First-principles data

We ran rigid-ion Morse (force field) on tetragonal barium titanate (+0.75% biaxial strain in the (100) plane) (remark: doubtful) and found that its strain-induced change in total energy is 0.914 meV/atom and its average in-plane stress (tensile positive) is 1.509 GPa.
When cubic AlCdAuSc [F-43m] is calculated with DFT-PBEsol, the ΔH_f is -0.42 eV per atom.